First-principles data

Within Stillinger-Weber (force field), trigonal Hg<sub>2</sub>S<sub>2</sub>SeZn (P3m1) (uniaxially strained by -3% along [1-100]) (remark: without LO-TO splitting) is found to have a highest Γ-point phonon frequency of 427 cm⁻¹.